Computed values

Q: What does DFT-r2SCAN give for the point defect C_{N} in B1 indium nitride (1/16 substitution) (remark: doubtful: the average over energy may be far from the value at the Fermi level itself, and can even change the other way)?
A: The electronic DOS in a window of about ±0.4 eV centered on the Fermi energy is 0.258 states/eV per atom.

Q: What does DFT-PBEsol give for the neutral point defect V_{B} (site 1 of 3) in hP12-tungsten diboride (48-atom host supercell)?
A: The electronic DOS in a window of about ±0.4 eV centered on the Fermi energy is 0.296 states/eV per atom.

Q: What does DFT-PBEsol give for the (10-10) surface of WN (P63mc) (5.0 Å film) (remark: doubtful)?
A: The electronic DOS in a window of about ±0.4 eV centered on the Fermi energy is 0.801 states/eV per atom.

Q: What does vdW-DF-C09 give for Nb3In (Pm-3n)?
A: The electronic DOS in a window of about ±0.4 eV centered on the Fermi energy is 1.330 states/eV per atom.

Q: What does DFT-PBE give for C5Hf4NZr2 (C2, No. 5)?
A: The electronic DOS in a window of about ±0.4 eV centered on the Fermi energy is 0.160 states/eV per atom and the ΔH_mix relative to ZrHf2N3 (Immm) and ZrHf2C3 (Immm) is -39.05 meV per atom.

Q: What does GFN1-xTB (tight binding) give for NbS2Se2W (P-6m2, No. 187)?
A: The electronic DOS in a window of about ±0.4 eV centered on the Fermi energy is 0.585 states/eV per atom, the single-crystal elastic constant C11 is 69.23 GPa, the single-crystal elastic constant C12 is 69.35 GPa, the single-crystal elastic constant C13 is 21.67 GPa, the single-crystal elastic constant C33 is 87.85 GPa and the single-crystal elastic constant C44 is 7.77 GPa.

Q: What does MS2 give for the point defect Al_{Si} (site 1 of 4) in Co2NiPtSi4 (Pm, No. 6) (x_Al = 6.25%)?
A: The electronic DOS in a window of about ±0.4 eV centered on the Fermi energy is 0.224 states/eV per atom.

Task: estimate the DFT (LDA) result for the neutral point defect V_{S} (site 2 of 4) in Mo2S8TaW (P-6m2, No. 187) (36-atom host supercell).
Answer: electronic DOS in a window of about ±0.4 eV centered on the Fermi energy 0.229 states/eV per atom